compound	space group	theory	phonon-limited mean free path of electrons at 300 K [nm]
Fe3Si	Fm-3m	phonons alone in PBEsol, with the spins held in order, at 300 K	4.9